Simulation summary

At the r²SCAN level, AlTiTaO6 [P42nm, tetragonal] shows a density of 6.29 g/cm³, an energy above competing phases of 25 meV/atom and a cohesive energy of 6.92 eV/atom.